Calculated properties

r²SCAN-D4//ωB97X-D3(BJ) run on dissociative electron attachment to gas-phase CdF2 yielding CdF⁻ + F (remark: not checked against measurements) finished: thermochemical threshold E_th(0 K) = 2.37 eV
PBEsol ΔSCF on r²SCAN+rVV10 geometries run on amorphous Si3N4 with 4.3 NH2 and 4.3 NH per nm², C atom (bonded to 3 H and In; one of 3 alike) of intact adsorbed InMe3, coverage 0.86 per nm² (remark: not checked against measurements; one small patch, and a learned potential made the glass; the surface is metastable, as it has a lower form; at best metastable, as a reacted form is lower) finished: C 1s XPS chemical shift vs. gas-phase In(CH3)3 (C bonded to 3 H and In) = -2.05 eV